DFT results

Si2CGe in Cm, (010) surface, 3.4 Å film / PBEsol / electron affinity 4.09 eV